First-principles data

Tb5Ga2Bi2 in Cmce | PBEsol | formation energy -0.8 eV/atom
Sc3SiC in Pm-3m | r2SCAN | formation energy -0.8 eV/atom
CaTa2Ru3 in P-3m1 | r2SCAN | formation energy -0.2 eV/atom
Cs2CrF5 in P4/mmm | r2SCAN | formation energy -3.1 eV/atom
Sr3TaSb3O in Pnma | r²SCAN+rVV10 | formation energy -1.4 eV/atom
CdZnTe2 in I-42d | HSE06+D3 | formation energy -0.5 eV/atom
Ca3AlSb3 in Pnma | r²SCAN+rVV10 | formation energy -1.0 eV/atom
La3GdO in Pm-3m | r²SCAN+rVV10 | formation energy -1.3 eV/atom
Cu2ZnIn2Se5 in Cm | HSE06 | formation energy -0.6 eV/atom
La3YSe6 in R-3 | r²SCAN+rVV10 | formation energy -2.2 eV/atom
ZrVAs in I4/mmm | r2SCAN | formation energy -1.0 eV/atom
GaSiO3 in I41/a | r²SCANh | formation energy -2.4 eV/atom
MgGe2O5 in Pbam | HSE06 | formation energy -2.0 eV/atom
HfZr2Se6 in P-3m1 | rev-vdW-DF2 | formation energy -1.4 eV/atom
Gd3AlO in Pm-3m | r2SCAN | formation energy -1.4 eV/atom
OsAl3 in P6_3/mmc | r2SCAN | formation energy -0.5 eV/atom
α-gold monoselenide | optB86b-vdW | formation energy 0.0 eV/atom [experiment: AuSe (α, C2/m): formation enthalpy -1.9 kcal/mol (298 K)]
LuHf4N5 in I4/m | r2SCAN | formation energy -1.9 eV/atom
YMnSi in P4/nmm | r2SCAN | formation energy -0.7 eV/atom
Ni2AlGe3 in P-4m2 | PBEsol | formation energy -0.3 eV/atom
SrW2O6 in Pnma | r²SCANh | formation energy -2.5 eV/atom
Sr3(BO3)2 in R-3c | r2SCAN | formation energy -3.1 eV/atom
Mn2AgZn9 in P4/mmm | r2SCAN | formation energy -0.1 eV/atom
TaGa2 in Cmcm | r2SCAN | formation energy -0.2 eV/atom